Simulation summary

thermal ALD of ruthenium on Ru(0001) with RuCp(CO)2Et as the precursor and N2H4 as the co-reactant, doses: 10 Pa for 2 s then 100 Pa for 10 s, with 5 s purges
functional: a mean-field microkinetic model on optB88-vdW//rev-vdW-DF2 (worse than guessing on published processes)
remark: this model missed its lab check; the model has no sink for the precursor's carbon, so any that stays limits growth; near this end, the cycles swing, perhaps falsely, and their mean is taken
T_min of the ALD window (scan range 50–400 °C): 375 °C

Rh-on-Rh(111) thermal ALD with a cyclopentadienyl(butadiene)rhodium dose ahead of each O2 dose, doses: 10 Pa for 2 s then 100 Pa for 10 s, with 5 s purges
functional: a mean-field microkinetic model on RPBE//rev-vdW-DF2 (worse than guessing on published processes)
remark: this model missed its lab check; the precursor already loosens a ligand as it lands; the model has no sink for the precursor's carbon, so any that stays limits growth
T_min of the ALD window (scan range 50–400 °C): 225 °C

iridium thermal ALD on Ir(111), precursor IrH(PF3)4, second reactant CH3CH2I, third reactant H2, doses: 10 Pa for 2 s then 100 Pa for 10 s then 100 Pa for 10 s, with 5 s purges
functional: a mean-field microkinetic model on optB88-vdW//rev-vdW-DF2 (worse than guessing on published processes)
remark: this model missed its lab check; near this end, growth that counts as self-limited may still rise with the dose
T_min of the ALD window (scan range 50–400 °C): 250 °C
ALD window upper limit (scan range 50–400 °C): 300 °C

thermal ALD of TiSi2 on Si-terminated C54 TiSi2(111) using TiBr4 followed by SiH4, doses: 10 Pa for 2 s then 100 Pa for 10 s, with 5 s purges
functional: a mean-field microkinetic model on optB88-vdW//rev-vdW-DF2 (worse than guessing on published processes)
remark: this model missed its lab check; some by-products' volatility is assumed; saturation is unsure, as dense layers rebuild the surface
T_min of the ALD window (scan range 50–400 °C): 225 °C
ALD window upper limit (scan range 50–400 °C): 400 °C

thermal ALD, film: TaSi2, starting surface: TaSi2(10-12), Si-terminated, pulse sequence: TaCl5, SiH4, H2, doses: 10 Pa for 2 s then 100 Pa for 10 s then 100 Pa for 10 s, with 5 s purges
functional: a mean-field microkinetic model on optB88-vdW//rev-vdW-DF2 (worse than guessing on published processes)
remark: this model missed its lab check; some by-products' volatility is assumed; saturation is unsure, as dense layers rebuild the surface; a dose's limit may be the assumed depth at some temperatures
T_min of the ALD window (scan range 50–400 °C): 275 °C
ALD window upper limit (scan range 50–400 °C): 400 °C

thermal atomic layer deposition of molybdenum on Mo(321) with MoCp(CO)2(NO) as the precursor and O2 as the co-reactant, doses: 10 Pa for 2 s then 100 Pa for 10 s, with 5 s purges
functional: a mean-field microkinetic model on RPBE//rev-vdW-DF2 (worse than guessing on published processes)
remark: this model missed its lab check; every site acts as a step edge in the model; the model has no sink for the precursor's carbon, so any that stays limits growth; saturation is unsure, as dense layers rebuild the surface; near this end, the outcome rests on a by-product's vapour pressure, which is very unsure
T_min of the ALD window (scan range 50–400 °C): 325 °C

thermal ALD of CoSi on Co/Si-terminated CoSi(100) from Co(iPr-dad)2, then SiCl4, then H2, doses: 10 Pa for 2 s then 100 Pa for 10 s then 100 Pa for 10 s, with 5 s purges, iPr-dad: 1,4-diisopropyl-1,4-diazabutadiene
functional: a mean-field microkinetic model on rev-vdW-DF2 (worse than guessing on published processes)
remark: this model missed its lab check; growth from the precursor alone may be false; the model has no sink for the precursor's carbon, so any that stays limits growth; rests on which adsorbates are assumed to crowd each other; the precursor may go on decomposing, so the real window may end far lower; the film may be impure
T_min of the ALD window (scan range 50–400 °C): 225 °C

thermal ALD of Ni2Si on Ni-terminated δ-Ni2Si(100) (axes b < a < c) from Ni(CH2CHCH2)Cp, then Si2Cl6, then H2, doses: 10 Pa for 2 s then 100 Pa for 10 s then 100 Pa for 10 s, with 5 s purges
functional: a mean-field microkinetic model on rev-vdW-DF2 (worse than guessing on published processes)
remark: this model missed its lab check; growth from the precursor alone may be false; the precursor already loosens a ligand as it lands; the model has no sink for the precursor's carbon, so any that stays limits growth; rests on which adsorbates are assumed to crowd each other; the precursor may go on decomposing, so the real window may end far lower; the film may be impure; a dose's limit may be the assumed depth at some temperatures
T_min of the ALD window (scan range 50–400 °C): 125 °C

thermal ALD of IrSi on Si-terminated IrSi(011) (b < a < c) using Ir(acac)(CO)2 followed by SiH3Cl, doses: 10 Pa for 2 s then 100 Pa for 10 s, with 5 s purges, acac: acetylacetonate
functional: a mean-field microkinetic model on RPBE//rev-vdW-DF2 (worse than guessing on published processes)
remark: this model missed its lab check; growth from the precursor alone may be false; the precursor already loosens a ligand as it lands; the model has no sink for the precursor's carbon, so any that stays limits growth; some by-products' volatility is assumed; saturation is unsure, as dense layers rebuild the surface
T_min of the ALD window (scan range 50–400 °C): 375 °C

thermal ALD of RhSi on Si-terminated MnP-type RhSi(011) (axes b < a < c) from [RhCl(CO)2]2, then SiH4, then H2, doses: 10 Pa for 2 s then 100 Pa for 10 s then 100 Pa for 10 s, with 5 s purges
functional: a mean-field microkinetic model on r²SCAN+rVV10//rev-vdW-DF2 (worse than guessing on published processes)
remark: this model missed its lab check; growth from the precursor alone may be false; the model has no sink for the precursor's carbon, so any that stays limits growth; some by-products' volatility is assumed; saturation is unsure, as dense layers rebuild the surface; a dose's limit may be the assumed depth at some temperatures
T_min of the ALD window (scan range 50–400 °C): 225 °C

thermal ALD process for NbSi2 with Nb(CH3)3Cl2 as the first precursor and SiH2Cl2 as the second reactant on Si-terminated NbSi2(10-12), doses: 10 Pa for 2 s then 100 Pa for 10 s, with 5 s purges
functional: a mean-field microkinetic model on optB88-vdW//rev-vdW-DF2 (worse than guessing on published processes)
remark: this model missed its lab check; the model has no sink for the precursor's carbon, so any that stays limits growth; some by-products' volatility is assumed; saturation is unsure, as dense layers rebuild the surface; near this end, may be a numerical spike
T_min of the ALD window (scan range 50–400 °C): 325 °C

thermal ALD of IrAl on Al/Ir-terminated IrAl(110) using IrF6, Al(CH3)3 and H2 in sequence, doses: 10 Pa for 2 s then 100 Pa for 10 s then 100 Pa for 10 s, with 5 s purges
functional: a mean-field microkinetic model on optB88-vdW//rev-vdW-DF2 (worse than guessing on published processes)
remark: this model missed its lab check; some by-products' volatility is assumed; saturation is unsure, as dense layers rebuild the surface; a dose's limit may be the assumed depth at some temperatures; near this end, the cycles swing, perhaps falsely, and their mean is taken
T_min of the ALD window (scan range 50–400 °C): 400 °C
ALD window upper limit (scan range 50–400 °C): 400 °C